{"compound": "BN (boron nitride)", "space_group": "No. 187", "system": "sheet, thickness of 4 layers", "method": "GLLB-SC", "directionally averaged hole effective mass (harmonic mean) [m_e]": 1.242}
{"compound": "PbGe3SSe2Te", "system": "sheet", "method": "DFT-PBEsol", "remark": "doubtful", "electron affinity χ [eV]": 3.19}
{"compound": "half-Heusler TiPtGe", "space_group": "No. 216", "system": "point defect Bi_Ge, sublattice concentration 1/8", "method": "DFT (LDA)", "remark": "doubtful: it includes the strain energy of another functional's geometry", "substitution energy E_sub [eV]": 2.05}
{"compound": "(11-20) InGaSe3 surface", "space_group": "No. 161", "system": "film 13.6 angstroms in thickness", "method": "DFT-PBE", "IP [eV]": 5.84}
{"compound": "CoCu2S4", "space_group": "No. 74", "method": "DFT-PBEsol", "volume [A^3/atom]": 15.3}
{"compound": "diamond cubic Si", "space_group": "Fd-3m", "system": "(111) surface, 15.8 Å film, hydrogen-capped", "method": "DFT (r2SCAN)", "remark": "doubtful: it includes the strain energy of another functional's geometry", "E_surf with the bulk solid and H2 molecules as reference states [J/m²]": 0.127}
{"compound": "Cu4In3AlO8", "space_group": "No. 10", "system": "point defect Zn_Cu (site 2 of 2), 25% Zn doping", "method": "PBEsol+D3", "calculated ε(lowest unoccupied) − ε(highest occupied) [eV]": 0.000}
{"compound": "(11-20) AgCoNiAl3 surface", "space_group": "No. 156", "system": "film 4.2 angstroms in thickness", "method": "DFT (r2SCAN)", "remark": "doubtful: it includes the strain energy of another functional's geometry", "E_surf [J/m²]": 1.50}
{"compound": "rhombohedral K2Sn2O3", "space_group": "R-3m", "system": "Sb substituting for Sn, 1 in 8", "method": "DFT-PBE", "cell parameter a [Å]": 6.114, "cell parameter along the c axis [Å]": 14.33, "mean distance between the dopant and its 3 nearest neighbours [Å]": 2.014, "ΔV_atom/V_atom [%]": -1.923}
{"compound": "ThSb2", "space_group": "Cmme", "system": "Pb substituting for Sb (5-fold site), under +1.5% of biaxial strain in the (110) plane, 1 in 16", "method": "AM05", "remark": "doubtful: it includes the strain energy of another functional's geometry", "substitution energy E_sub [eV]": 1.38}
{"compound": "Nb3CP2", "space_group": "No. 155", "system": "point defect As_P, sublattice concentration 1/8", "method": "DFT-PBE", "remark": "doubtful", "mean density of states in a window of roughly ±0.4 eV centred on EF [states/eV per atom]": 0.604}
{"compound": "InGa3Al2As6", "space_group": "No. 6", "method": "r2SCAN+D3(BJ)", "remark": "doubtful: it includes the strain energy of another functional's geometry", "ΔEf [eV atom⁻¹]": -0.47}
{"compound": "(0 1 0) NbWB2 surface", "space_group": "No. 38", "system": "film 8.0 angstroms in thickness", "method": "DFT (LDA)", "E_surf [J/m²]": 4.38}
{"compound": "RhPtO4", "space_group": "P3m1", "system": "F substituting for O (site 2 of 4), 1 in 16", "method": "PBE+D3(BJ)", "mean density of states in a window of roughly ±0.4 eV centred on EF [states/eV per atom]": 0.516}
{"compound": "rocksalt columbium carbide", "space_group": "No. 225", "system": "point defect N_C, 6.25% N doping", "method": "DFT (r2SCAN)", "mean density of states in a window of roughly ±0.4 eV centred on EF [states/eV per atom]": 0.340}
{"compound": "SnSi3", "space_group": "No. 31", "method": "DFT (r2SCAN)", "cell parameter a [Å]": 4.036, "lattice constant b [Å]": 8.097, "cell parameter along the c axis [Å]": 5.713, "crystallographic density Dx [g/cm3]": 3.610, "mean NN distance [Å]": 2.404, "shortest distance between non-H atoms [Å]": 2.346}
{"compound": "PdCo2Si6", "space_group": "No. 164", "method": "DFT-PBEsol", "volume [A^3/atom]": 13.5}
{"compound": "(1 1 0) rutile tungsten(IV) oxide surface", "system": "film 3.5 angstroms in thickness", "method": "DFT (r2SCAN)", "mean density of states in a window of roughly ±0.2 eV centred on EF [states/eV per atom]": 0.509}
{"compound": "anti-NiAs-type niobium(III) nitride", "system": "point defect Ti_Nb, 25% Ti doping", "method": "LDA (VWN)", "mean density of states in a window of roughly ±0.4 eV centred on EF [states/eV per atom]": 0.321}
{"compound": "LaPd2Ge2", "space_group": "I4/mmm", "system": "(100) surface, 6.5 Å film", "method": "DFT-PBEsol", "E_surf [J/m²]": 1.38}
{"compound": "Ta3WN4", "space_group": "No. 187", "method": "AM05", "mean density of states in a window of roughly ±0.4 eV centred on EF [states/eV per atom]": 0.277}
{"compound": "SiC (carborundum)", "space_group": "No. 45", "method": "SCAN", "remark": "doubtful: it includes the strain energy of another functional's geometry", "mixing energy relative to Si and C in the Ia-3 structure [meV per atom]": -34.96}
{"compound": "KTaO3", "space_group": "R3m", "method": "DFT-PBE", "highest Γ-point phonon frequency of the simulation cell [cm^-1]": 887.4}
{"compound": "Cd3Hg2S3Se2", "space_group": "No. 160", "method": "r2SCAN+D3(BJ)-ATM", "calculated minimum direct energy gap [eV]": 0.198}
{"compound": "LaIn2N3", "space_group": "No. 164", "system": "point defect In_La^{0}, supercell size: 24 atoms, reference: pure elements", "method": "r2SCAN+D4", "remark": "doubtful: it includes the strain energy of another functional's geometry", "formation energy [eV]": 3.01}
{"compound": "Hf2ZrMoO8", "space_group": "No. 38", "system": "point defect Vac_O^{0} (site 2 of 6), 24 atoms per supercell", "method": "DFT-PBE", "total spin magnetic moment of the cell [μB]": 4.001, "max. atomic spin moment ms [μB]": 1.677}
{"compound": "GdErV2O8", "space_group": "No. 119", "method": "DFT-PBE", "volume [A^3/atom]": 13.8}
{"compound": "(0 1 0) orthorhombic copper germanium selenide surface", "system": "film 5.9 angstroms in thickness", "method": "DFT (r2SCAN)", "mean density of states in a window of roughly ±0.2 eV centred on EF [states/eV per atom]": 0.202}
{"compound": "(1 1 0) CsKF2 surface", "space_group": "No. 123", "system": "film 11.4 angstroms in thickness", "method": "HSE06@PBE", "calculated electronic band gap [eV]": 6.25}
{"compound": "α-TiNI", "space_group": "Pmmn", "system": "neutral N vacancy, 24-atom cell, from the pure elements", "method": "MACE-MPA-0 (machine-learned potential)", "remark": "doubtful: it includes the strain energy of another functional's geometry", "formation energy [eV]": 1.94}
{"compound": "GaS (gallium monosulfide)", "space_group": "No. 186", "system": "sheet, thickness of 3 layers", "method": "PBE+D3(BJ)", "electron effective mass m* [m_e]": 0.48}
{"compound": "ScGe2SbSe5", "space_group": "P3m1", "system": "sheet, 1 layer", "method": "DFT (r2SCAN)", "remark": "doubtful", "IP [eV]": 4.96}